First-principles data

| Formula | Symmetry | System | Functional | Remark | Result | observed |
|---|---|---|---|---|---|---|
| YB₂C | Pbam | (010)-oriented surface, film 10.2 angstroms in thickness | PBEsol | - | density of states within about 0.2 eV of the Fermi level 0.274 states/eV per atom | - |
| TiNbZn4 | F-43m | Cu substituting for Zn, 1 in 16 | PBEsol | doubtful: the cells may be in different spin or electronic states, so their differences needn't come from the stated change | density of states within about 0.4 eV of the Fermi level 0.934 states/eV per atom | - |
| BaCu2Si | P63/mmc | - | PBEsol | - | computed band gap 0.00 eV | - |
| Ra₂GeO₄ | I4/mmm | (001)-oriented surface, film 13.3 angstroms in thickness | r²SCAN | - | surface energy 0.27 J/m² | - |
| In₅Ga₃Se₅S₃ | P3m1 | Hg-on-Ga substitution (Hg(Ga)) (site 2 of 3), 16.7% Hg substitution | LDA | doubtful | net spin moment of the cell 0.002 μB; largest spin moment on one atom 0.001 μB | - |
| TiRh₈ | I4/mmm | - | N12 | - | density of states within about 0.2 eV of the Fermi level 1.308 states/eV per atom | - |
| PdAl₂ | Fm-3m | Sb-on-Pd substitution (Sb(Pd)), 1 out of 16 | OFR2 | doubtful | density of states within about 0.4 eV of the Fermi level 0.348 states/eV per atom | - |
| strontium hexafluorogermanate (SrGeF₆) | R-3m | (11-20)-oriented surface, film 10.7 angstroms in thickness | optB88-vdW | - | electron affinity 4.24 eV | - |
| TiRu5Al4 | P4/mmm | - | PBEsol | - | formation energy -0.67 eV per atom | - |
| caesium tetraiodomercurate (Cs₂HgI₄) | P2₁ | Se-on-I substitution (Se(I)) (site 3 of 4), 1 out of 16 | DSH | doubtful | computed widest gap near the Fermi level 2.723 eV | - |
| Zr3TiCo4Ge4 | Cm | - | HSE06 | - | volume 15.1 Å³ per atom | - |
| caesium silver iron chloride double perovskite | - | (110)-oriented surface, film 10.7 angstroms in thickness | MACE-MPA-0 (machine-learned potential) | not the ground state | surface energy 0.14 J/m² | - |
| ZrSiO4 | I41/amd | Li substituting for Si, 1 in 6 | HSE06 | doubtful: it includes the strain energy of another functional's geometry | substitution energy 11.48 eV | - |
| MoSn2O6 | P42/mnm | (001) surface, 4.9 Å film | HSE06 | - | ionization potential 5.72 eV | - |
| Ti | P6/mmm | Sn substituting for Ti (14-fold site), 1 in 36 | HSE06 | doubtful: it includes the strain energy of another functional's geometry | substitution energy -0.85 eV | - |
| Ni₃AgSn₂Bi | Cm | (010)-oriented surface, film 4.2 angstroms in thickness | HSE06 | doubtful: it includes the strain energy of another functional's geometry | surface energy 0.88 J/m² | - |
| CaYZn₁₀ | Pmmm | - | PBEsol | - | density of states within about 0.4 eV of the Fermi level 0.322 states/eV per atom | - |
| Cs₂Sr₂AsBi | P4mm | Sn-on-Bi substitution (Sn(Bi)), 1 out of 4 | MACE-MPA-0+D3(BJ) (machine-learned potential) | - | substitution energy 1.03 eV | - |
| AuAgIn | I4mm | (110)-oriented surface, film 15.2 angstroms in thickness | r²SCAN | doubtful | work function 4.47 eV | - |
| SiS2-type beryllium dibromide | - | Se-on-Br substitution (Se(Br)), 5% Se substitution | r2SCAN+D3(BJ) | - | net spin moment of the cell 0.999 μB; largest spin moment on one atom 0.519 μB | - |
| AgCuAl₂Se₄ | I-42m | - | PBEsol | - | hole mass (harmonic mean over directions) 0.249 m_e; shear modulus (Hill average) 22.34 GPa; Young's modulus (Hill average) 60.43 GPa; elastic constant C11 87.02 GPa; elastic constant C12 60.71 GPa | - |
| TaSi2 | P3112 | Ge substituting for Ta, 1 in 9 | HSE06 | doubtful: the average over energy may be far from the value at the Fermi level itself, and can even change the other way | density of states within about 0.4 eV of the Fermi level 0.236 states/eV per atom | - |
| Mg₂RuCoSb₂ | C2/c | Al-on-Co substitution (Al(Co)), 1 out of 4 | PET-OMat-S (machine-learned potential) | - | substitution energy 0.50 eV | - |
| NaRhS₂ | P-3m1 | (11-20)-oriented surface, film 9.0 angstroms in thickness | PBEsol | - | ionization potential 4.59 eV | - |
| TiTaIr₂ | P4/mmm | neutral Ir-on-Ti antisite defect (Ir(Ti)), 32-atom supercell, elemental reference states | PET-MAD-S 1.6 (machine-learned potential) | - | formation energy 0.27 eV | - |
| Mg₄Ag₅Bi | P4/mmm | - | PET-OMat-S (machine-learned potential) | without LO-TO splitting | highest zone-center phonon frequency 234 cm⁻¹ | - |
| KNaGe₂As₂ | P3m1 | - | PET-OMAD-S (machine-learned potential) | - | formation energy -0.30 eV per atom | - |
| BaSi2 | P4332 | Ca substituting for Ba, 1 in 16 | r²SCAN | - | lattice constant a 6.715 Å; mean distance from the doped site to its 8 nearest neighbours 3.315 Å; change in volume per atom -0.993 % | - |
| MgCd₅La₈Ge₂ | I4/mmm | - | r²SCAN | - | density 6.500 g/cm³; mean distance to the nearest neighbour 3.286 Å; lattice constant a 5.591 Å; lattice constant c 30.12 Å; mean distance from Mg to its 8 nearest neighbours 3.424 Å; mean distance from Cd to its 8 nearest neighbours 3.436 Å | - |
| barium metatantalate (BaTa₂O₆) | P4/mmm | neutral O vacancy defect (Vac(O)) (2-fold site), cell size N_atoms = 36 | B3PW91 | doubtful: the moment doesn't fit the electron count, so bands are partly filled on this k-mesh | computed widest gap near the Fermi level 2.718 eV; computed gap between filled and empty levels 0.000 eV; net spin moment of the cell 1 μB; largest spin moment on one atom 0.150 μB | undoped BaTa2O6 (orthorhombic): band gap = 4.1 eV |
| Ca₂Zn₂SiGe | P-6m2 | (11-20)-oriented surface, film 4.2 angstroms in thickness | MGGAC | - | computed band gap 0.50 eV | - |
| La₄IrRh₃Au₂ | Cm | - | r2SCAN-L | - | volume 23.6 Å³ per atom | - |